At the RPBE//rev-vdW-DF2 level, C2H4* dissociation to 2 CH2* on Rh(100) shows an activation barrier from the adsorbed reactant of 1.29 eV and an energy of the transition state relative to the gas-phase reactant of 0.63 eV.

According to RPBE//rev-vdW-DF2, the HfN(100) surface step HfNBr(a) → HfBr(a) + N(a) (Hf/N-terminated face) has an activation barrier from the adsorbed reactant of 3.35 eV.

According to r²SCAN+rVV10//rev-vdW-DF2, the loss of one H atom from adsorbed HCOOH to the Ir(211) surface, leaving HCOO* and H*, at a CO precoverage of 9.1 per nm² (1.09 nm² cell) (remark: the same calculation in rev-vdW-DF2 missed its lab check on clean surfaces' barriers) has an activation barrier from the adsorbed reactant of 0.47 eV, a reverse activation barrier from the separately adsorbed products of 1.17 eV and an energy of the transition state less that on the clean surface, both relative to the gas of 0.66 eV.

At the r²SCAN+rVV10//rev-vdW-DF2 level, the loss of one H atom from adsorbed H2O to the Ru(0001) surface, leaving OH* and H*, at a CH3 precoverage of 6.9 per nm² (1.02 nm² cell) (remark: the same calculation in rev-vdW-DF2 missed its lab check on clean surfaces' barriers) shows an activation barrier from the adsorbed reactant of 0.62 eV, a reverse activation barrier from the separately adsorbed products of 0.85 eV and an energy of the transition state less that on the clean surface, both relative to the gas of 0.01 eV.

According to optB88-vdW//rev-vdW-DF2, the reaction Si2Cl6* → SiCl2SiCl3* + Cl* on Co/Si-terminated CoSi2(110) (remark: the same calculation in rev-vdW-DF2 missed its lab check; DFT didn't follow the whole path) has an activation barrier from the adsorbed reactant of 0.42 eV and an energy of the transition state relative to the gas-phase reactant of -0.33 eV.

At the RPBE//rev-vdW-DF2 level, the reaction Ni(PF3)4* → Ni(PF3)3* + PF3* on the Al/Ni termination of NiAl(110) precovered by PF3 at 1.8 per nm² (1.64 nm² cell) (remark: the reactant is unbound in this method, so this means little) shows an activation barrier from the adsorbed reactant of 1.23 eV.

According to r²SCAN+rVV10//rev-vdW-DF2, the reaction Ru(C6H6)(chd)* → Ru(cyclo[CH2CHCHCHCHCH])(C6H6)* + H* on Al-terminated RuAl(100) precovered with 4.3 C2H5 per nm² (1.61 nm² cell, chd: 1,3-cyclohexadiene) (remark: the same calculation in rev-vdW-DF2 missed its lab check on clean surfaces' barriers) has an activation barrier from the adsorbed reactant of 1.08 eV, an energy of the transition state relative to the gas-phase reactant of 0.42 eV and an energy of the transition state less that on the clean surface, both relative to the gas of 0.12 eV.

According to optB88-vdW//rev-vdW-DF2, CH3NH2* → CH2NH2* + H* on D0₂₃-ZrAl3(110), Al-terminated (remark: the same calculation in rev-vdW-DF2 missed its lab check) has an activation barrier from the adsorbed reactant of 1.60 eV and an energy of the transition state relative to the gas-phase reactant of 0.44 eV.

At the r²SCAN+rVV10//rev-vdW-DF2 level, the reaction Al(dmap)Cl* → Al(dmap)* + Cl* on Al/Cu-terminated θ-CuAl2(101) (dmap: 1-dimethylamino-2-propoxide) (remark: the same calculation in rev-vdW-DF2 missed its lab check) shows an activation barrier from the adsorbed reactant of 0.69 eV.

According to RPBE//rev-vdW-DF2, the cleavage of C2H6* into C2H5* and H* on Al/Cu-terminated η2-CuAl(001) (setting with b shortest and a longest) (remark: the reactant is unbound in this method, so this means little) has an activation barrier from the adsorbed reactant of 1.57 eV.

At the RPBE//rev-vdW-DF2 level, the reaction SiH3CH3* → CH3* + SiH3* on Si-terminated tetragonal MoSi2(112) precovered with 1.8 C6H6 per nm² (1.65 nm² cell) (remark: the reactant is unbound in this method, so this means little) shows an activation barrier from the adsorbed reactant of 1.95 eV.

At the r²SCAN+rVV10//rev-vdW-DF2 level, the reaction NiCp(NO)* → Ni(Cp)* + NO* on Ni/Si-terminated NiSi(111) precovered with 2.6 H per nm² (1.16 nm² cell) (remark: the same calculation in rev-vdW-DF2 missed its lab check on clean surfaces' barriers; the layer rearranges into a higher form than its reference, and a lower one may exist) shows an activation barrier from the adsorbed reactant of 0.42 eV, an energy of the transition state relative to the gas-phase reactant of -2.42 eV and an energy of the transition state less that on the clean surface, both relative to the gas of 0.48 eV.